{"compound": "WRuCu", "space_group": "I4mm", "system": "on the lattice of NbRuCu", "method": "GGA-PBEsol", "stiffness matrix element C33 [GPa]": 363.7, "stiffness matrix element C44 [GPa]": 107.7, "max. atomic spin moment ms [Bohr magnetons]": 0.193}
{"compound": "Li4S4Sn", "space_group": "I-42m", "method": "GGA-PBEsol", "stiffness matrix element C33 [GPa]": 18.43, "stiffness matrix element C44 [GPa]": 10.70, "ν (Hill average)": 0.285, "longitudinal wave velocity of the polycrystalline aggregate [km s⁻¹]": 3.904, "polycrystalline transverse sound velocity [km s⁻¹]": 2.141, "elastic Debye temperature θD [K]": 257.6}
{"compound": "IrPd5Si3", "space_group": "I-4m2", "method": "HSE06", "stiffness matrix element C33 [GPa]": 329.9, "stiffness matrix element C44 [GPa]": 48.79, "ν (Hill average)": 0.343, "longitudinal wave velocity of the polycrystalline aggregate [km s⁻¹]": 5.303, "polycrystalline transverse sound velocity [km s⁻¹]": 2.591, "elastic Debye temperature θD [K]": 351.1}
{"compound": "Ni2AuCuSn4", "space_group": "P-3m1", "method": "GGA-PBEsol", "stiffness matrix element C33 [GPa]": 177.7, "stiffness matrix element C44 [GPa]": 64.25, "ν (Hill average)": 0.331, "longitudinal wave velocity of the polycrystalline aggregate [km s⁻¹]": 4.181, "polycrystalline transverse sound velocity [km s⁻¹]": 2.101, "elastic Debye temperature θD [K]": 266.1}
{"compound": "Al3CoGe2Sc3", "space_group": "P-62m", "method": "r²SCAN", "stiffness matrix element C33 [GPa]": 211.1, "stiffness matrix element C44 [GPa]": 107.6, "ν (Hill average)": 0.186, "longitudinal wave velocity of the polycrystalline aggregate [km s⁻¹]": 6.995, "polycrystalline transverse sound velocity [km s⁻¹]": 4.346, "elastic Debye temperature θD [K]": 557.1}
{"compound": "Al2C2Cr3Hf", "space_group": "P3m1", "method": "GGA-PBEsol", "stiffness matrix element C33 [GPa]": 318.2, "stiffness matrix element C44 [GPa]": 138.7, "ν (Hill average)": 0.214, "longitudinal wave velocity of the polycrystalline aggregate [km s⁻¹]": 7.002, "polycrystalline transverse sound velocity [km s⁻¹]": 4.224, "elastic Debye temperature θD [K]": 606.2}
{"compound": "Ti6N6TeS2", "space_group": "P-31m", "method": "HSE06", "stiffness matrix element C33 [GPa]": 282.1, "stiffness matrix element C44 [GPa]": 96.95, "ν (Hill average)": 0.293, "longitudinal wave velocity of the polycrystalline aggregate [km s⁻¹]": 7.575, "polycrystalline transverse sound velocity [km s⁻¹]": 4.098, "elastic Debye temperature θD [K]": 584.5}
{"compound": "Al3CuP2Te2", "space_group": "P-4m2", "method": "vdW-DF-cx", "stiffness matrix element C33 [GPa]": 91.27, "stiffness matrix element C44 [GPa]": 37.43, "ν (Hill average)": 0.304, "longitudinal wave velocity of the polycrystalline aggregate [km s⁻¹]": 5.238, "polycrystalline transverse sound velocity [km s⁻¹]": 2.778, "elastic Debye temperature θD [K]": 319.7}
{"compound": "BMg3N3", "space_group": "P4/mmm", "method": "GGA-PBEsol", "stiffness matrix element C33 [GPa]": 271.4, "stiffness matrix element C44 [GPa]": 20.89, "ν (Hill average)": 0.313, "longitudinal wave velocity of the polycrystalline aggregate [km s⁻¹]": 8.228, "polycrystalline transverse sound velocity [km s⁻¹]": 4.292, "elastic Debye temperature θD [K]": 649.9}
{"compound": "LaB6", "space_group": "P4/mmm", "system": "on the lattice of PuB6", "experiment": "unstrained LaB6 (Pm-3m): Poisson's ratio = 0.2, Debye temperature = 491 K (single crystal, overall value for both sublattices, single-crystal X-ray diffraction)", "method": "GGA-PBEsol", "stiffness matrix element C33 [GPa]": 541.7, "stiffness matrix element C44 [GPa]": 104.0, "ν (Hill average)": 0.212, "longitudinal wave velocity of the polycrystalline aggregate [km s⁻¹]": 9.016, "polycrystalline transverse sound velocity [km s⁻¹]": 5.449, "elastic Debye temperature θD [K]": 841.7}
{"compound": "ZrS2", "space_group": "R-3m", "method": "rev-vdW-DF2", "stiffness matrix element C33 [GPa]": 34.51, "stiffness matrix element C44 [GPa]": 3.52, "ν (Hill average)": 0.286}
{"compound": "Al2Mo4Nb3", "space_group": "P-3m1", "method": "r²SCAN", "stiffness matrix element C33 [GPa]": 332.4, "stiffness matrix element C44 [GPa]": 65.73, "ν (Hill average)": 0.334, "longitudinal wave velocity of the polycrystalline aggregate [km s⁻¹]": 5.950, "polycrystalline transverse sound velocity [km s⁻¹]": 2.974, "elastic Debye temperature θD [K]": 391.2}
{"compound": "Cs3NbO8", "space_group": "I-42m", "method": "HSE06", "stiffness matrix element C33 [GPa]": 33.00, "stiffness matrix element C44 [GPa]": 8.36, "ν (Hill average)": 0.323, "longitudinal wave velocity of the polycrystalline aggregate [km s⁻¹]": 3.024, "polycrystalline transverse sound velocity [km s⁻¹]": 1.545, "elastic Debye temperature θD [K]": 191.2}
{"compound": "CoGe2", "space_group": "I4/mcm", "method": "r²SCAN", "stiffness matrix element C33 [GPa]": 273.7, "stiffness matrix element C44 [GPa]": 49.83, "ν (Hill average)": 0.283, "longitudinal wave velocity of the polycrystalline aggregate [km s⁻¹]": 5.538, "polycrystalline transverse sound velocity [km s⁻¹]": 3.048, "elastic Debye temperature θD [K]": 423.0}
{"compound": "ordered Hf1.5Zr0.5NTe", "space_group": "P3m1", "method": "GGA-PBEsol", "stiffness matrix element C33 [GPa]": 279.7, "stiffness matrix element C44 [GPa]": 94.77, "ν (Hill average)": 0.268, "longitudinal wave velocity of the polycrystalline aggregate [km s⁻¹]": 4.889, "polycrystalline transverse sound velocity [km s⁻¹]": 2.752, "elastic Debye temperature θD [K]": 356.1}
{"compound": "In3Ti4V", "space_group": "I4/mmm", "method": "GGA-PBEsol", "stiffness matrix element C33 [GPa]": 135.6, "stiffness matrix element C44 [GPa]": 71.99, "ν (Hill average)": 0.344, "longitudinal wave velocity of the polycrystalline aggregate [km s⁻¹]": 5.021, "polycrystalline transverse sound velocity [km s⁻¹]": 2.448, "elastic Debye temperature θD [K]": 315.9}
{"compound": "Ba2HfTaO6", "space_group": "P4/mmm", "method": "r²SCAN", "stiffness matrix element C33 [GPa]": 363.7, "stiffness matrix element C44 [GPa]": 85.07, "ν (Hill average)": 0.272, "longitudinal wave velocity of the polycrystalline aggregate [km s⁻¹]": 6.077, "polycrystalline transverse sound velocity [km s⁻¹]": 3.403, "elastic Debye temperature θD [K]": 466.9}
{"compound": "Cl6HgRbTl", "space_group": "P312", "system": "in the unit cell of CsHgTlCl6", "method": "r²SCAN", "stiffness matrix element C33 [GPa]": 10.82, "stiffness matrix element C44 [GPa]": 3.39, "ν (Hill average)": 0.355, "longitudinal wave velocity of the polycrystalline aggregate [km s⁻¹]": 2.012, "polycrystalline transverse sound velocity [km s⁻¹]": 0.954, "elastic Debye temperature θD [K]": 97.27}
{"compound": "ordered ScP0.5Sb0.5", "space_group": "P63/mmc", "system": "in the unit cell of Sc2PBi", "method": "GGA-PBEsol", "stiffness matrix element C33 [GPa]": 127.5, "stiffness matrix element C44 [GPa]": 62.42, "ν (Hill average)": 0.320, "longitudinal wave velocity of the polycrystalline aggregate [km s⁻¹]": 4.971, "polycrystalline transverse sound velocity [km s⁻¹]": 2.559, "elastic Debye temperature θD [K]": 306.2}
{"compound": "CaGa2Bi2", "space_group": "P63/mmc", "method": "GGA-PBEsol", "stiffness matrix element C33 [GPa]": 62.77, "stiffness matrix element C44 [GPa]": 22.62, "ν (Hill average)": 0.269, "longitudinal wave velocity of the polycrystalline aggregate [km s⁻¹]": 3.231, "polycrystalline transverse sound velocity [km s⁻¹]": 1.816, "elastic Debye temperature θD [K]": 194.8}
{"compound": "In2O5Sr3Te", "space_group": "P4/mmm", "method": "r²SCAN", "stiffness matrix element C33 [GPa]": 100.8, "stiffness matrix element C44 [GPa]": 31.76, "ν (Hill average)": 0.309, "longitudinal wave velocity of the polycrystalline aggregate [km s⁻¹]": 4.831, "polycrystalline transverse sound velocity [km s⁻¹]": 2.540, "elastic Debye temperature θD [K]": 321.4}
{"compound": "Rb2CaBr2I2", "space_group": "I4/mmm", "system": "on the lattice of Rb2CaCl2I2", "method": "GGA-PBEsol", "stiffness matrix element C33 [GPa]": 34.75, "stiffness matrix element C44 [GPa]": 2.00, "ν (Hill average)": 0.353}
{"compound": "ordered Cd0.25Zn0.75Se0.75Te0.25", "space_group": "R3m", "method": "GGA-PBEsol", "stiffness matrix element C33 [GPa]": 104.1, "stiffness matrix element C44 [GPa]": 19.10, "ν (Hill average)": 0.323, "longitudinal wave velocity of the polycrystalline aggregate [km s⁻¹]": 3.958, "polycrystalline transverse sound velocity [km s⁻¹]": 2.024, "elastic Debye temperature θD [K]": 230.4}
{"compound": "ordered Mg0.5Cd0.5Se", "space_group": "P-4m2", "method": "HSE06", "stiffness matrix element C33 [GPa]": 60.89, "stiffness matrix element C44 [GPa]": 24.25, "ν (Hill average)": 0.347, "longitudinal wave velocity of the polycrystalline aggregate [km s⁻¹]": 4.032, "polycrystalline transverse sound velocity [km s⁻¹]": 1.953, "elastic Debye temperature θD [K]": 216.1}